DFT results

When a C atom (in C4H9AlO; bonded to 2 H and Al) of the adsorbed product of the step O-AlMe(OiPr)* + H → O-Al(OiPr)(CH2)* + H2 (earlier: AlMe2(OiPr) monomer binds at O-H and loses Me as CH4) on α-cristobalite SiO2(101) with 4.9 single silanols per nm² (coverage 0.61 per nm²) is calculated with r2SCAN on r2SCAN+rVV10 geometries (remark: the product may have lower forms), the Bader charge of C (ground state) is -0.81 e, the Bader charge of C (with the core hole, counting its charge) is -1.01 e, the local spin moment of C (ground state) is 0.44 μB, the local spin moment of C (with the core hole) is 0.63 μB and the adsorbate's gain of Bader electrons with the core hole (which overstates the charge transfer) is 0.14.